formula & symmetry & case & method & remark & result & expt. \\
\hline
wurtzite magnesium telluride & - & Hg$_{\mathrm{Mg}}$, substitution level 1/18 & GGA-PBEsol & - & computed widest gap near the Fermi level 1.905 eV; computed gap between filled and empty levels 1.905 eV & undoped MgTe (β, wurtzite, P63mc): band gap = 3.49 eV (direct) \\
monoclinic K2 Te5 & C2/m & Sb$_{\mathrm{Te}}$ (4-fold site), substitution level 1/20 & HSE06 hybrid DFT & doubtful: it includes the strain energy of another functional's geometry & substitution energy 0.9 eV & - \\
orthorhombic Co1 Ga2 Zr1 & Cmcm & (001) surface plane, 9.5 Å thick & GAM & doubtful: it includes the strain energy of another functional's geometry & surface energy 2.1 J/m2 & - \\
CsCuCdSeS & C2/m & - & HSE06 hybrid DFT & - & volume 30 Å³/atom & - \\